Calculated properties

ZnHg3S4 (P-43m) by WC (remark: doubtful: it includes the strain energy of another functional's geometry) → ΔHf -0.32 eV per atom